Computed values

Within r2SCAN+rVV10, an Al (110) [Fm-3m]/ZnGeAs2 (110) [I-42d] junction is found to have a d_min (film–substrate) of 2.52 Å and an interfacial dipole of -0.537 eV. Pm-3m TaIr3(100) on P-3m1 TiTe2(0001) was studied in r2SCAN+rVV10, where its ideal work of separation (W_sep) equals 1.92 J/m², its d_min (film–substrate) equals 2.56 Å and its work function difference (TaIr3 minus TiTe2) equals 0.182 eV. an ErSb (100) [Fm-3m]/CaCO3 (0001) [R-3c] junction was studied in r2SCAN+rVV10 (remark: this method failed a lab check: work of separation), where its ideal work of separation (W_sep) equals 0.720 J/m². PbRe on amorphous ZrO2 was studied in r²SCAN (remark: a learned potential made the glass; this method failed a lab check: effective work function on HfO₂), where its Φ_m,eff equals 4.21 eV.